First-principles data

Q: What does optB88-vdW give for cubic ordered Na2Se0.25S0.75 (#221) (remark: doubtful: it includes the strain energy of another functional's geometry)?
A: The ΔH_mix relative to Na2S (Fm-3m) and Na2Se (Fm-3m) is 0.897 meV per atom.